Calculated properties

When In2AlGaO6 [#146] is calculated with PBEsol, the shear sound speed (polycrystalline) is 3.583 km s⁻¹ and the Debye characteristic temperature from elastic data is 538.6 K. When Ca2TiSnO6 [R3] is calculated with MACE-MPA-0+D3(BJ) (machine-learned potential), the shear sound speed (polycrystalline) is 3.618 km s⁻¹ and the Debye characteristic temperature from elastic data is 514.0 K. When AgAuHgSiTe4 [#82] is calculated with PET-OMAD-S (machine-learned potential), the shear sound speed (polycrystalline) is 1.413 km s⁻¹ and the Debye characteristic temperature from elastic data is 151.6 K. When Mg2Zn2SiGeS8 [#12] is calculated with PBEsol, the shear sound speed (polycrystalline) is 2.743 km s⁻¹ and the Debye characteristic temperature from elastic data is 344.6 K. When B4SbAs3 [#215] is calculated with AM05, the shear sound speed (polycrystalline) is 4.539 km s⁻¹ and the Debye characteristic temperature from elastic data is 607.0 K. When Ta2VNb3C6 [#12] is calculated with PET-OMAD-S (machine-learned potential), the shear sound speed (polycrystalline) is 3.946 km s⁻¹ and the Debye characteristic temperature from elastic data is 593.9 K. When Ba3MgZn2B3O9F3 [#146] is calculated with SevenNet-l3i5 (machine-learned potential), the shear sound speed (polycrystalline) is 2.570 km s⁻¹ and the Debye characteristic temperature from elastic data is 354.6 K. When Ca3MgSe4 [#221] is calculated with SevenNet-0 (machine-learned potential), the shear sound speed (polycrystalline) is 2.632 km s⁻¹ and the Debye characteristic temperature from elastic data is 297.8 K. When Mo3Fe2CoB3 [#38] is calculated with MACE-MPA-0 (machine-learned potential), the shear sound speed (polycrystalline) is 3.668 km s⁻¹ and the Debye characteristic temperature from elastic data is 564.0 K. We ran PET-MAD-S 1.6 (machine-learned potential) on Mg2Ge2C2SeS [Fmm2] and found that its shear sound speed (polycrystalline) is 3.407 km s⁻¹ and its Debye characteristic temperature from elastic data is 435.6 K. We ran SevenNet-l3i5 (machine-learned potential) on In2Ga4PSb5 [#6] and found that its shear sound speed (polycrystalline) is 1.868 km s⁻¹ and its Debye characteristic temperature from elastic data is 199.3 K. When Cd2Zn6S6TeSe [#6] is calculated with PET-OMat-S (machine-learned potential), the shear sound speed (polycrystalline) is 2.330 km s⁻¹ and the Debye characteristic temperature from elastic data is 272.0 K. When PbGe2Si9C12 [#156] is calculated with PET-MAD-S 1.6 (machine-learned potential), the shear sound speed (polycrystalline) is 5.865 km s⁻¹ and the Debye characteristic temperature from elastic data is 860.2 K. We ran MEAM (force field) on Al3Co [Pm-3m] and found that its shear sound speed (polycrystalline) is 3.770 km s⁻¹ and its Debye characteristic temperature from elastic data is 521.4 K. When TaW5Nb2C6 [#6] is calculated with PET-OMat-S (machine-learned potential), the shear sound speed (polycrystalline) is 3.060 km s⁻¹ and the Debye characteristic temperature from elastic data is 447.9 K. When CoNi3H4 [#221] is calculated with PET-OMat-S (machine-learned potential), the shear sound speed (polycrystalline) is 2.743 km s⁻¹ and the Debye characteristic temperature from elastic data is 496.5 K.